Simulation summary

wurtzite GaN (space group P63mc), F on N's site next to F on N's site, charge +1, spin 1/2, about C1 symmetry, nucleus: Ga with 3 N at 1.93 to 1.96 Å, 3.09 Å from the atom with the most spin | hybrid DFT (HSE06) (remark: this charge is never the stable one) | quadrupole coupling eQVzz/h of ⁶⁹Ga: 48.1 MHz | field-gradient asymmetry η: 0.14 | net spin on the atom (in its Voronoi cell): 0.133 electrons | net s spin on the atom (in its PAW sphere): 0.028 electrons | net p spin on the atom (in its PAW sphere): 0.044 electrons | net d spin on the atom (in its PAW sphere): 0.006 electrons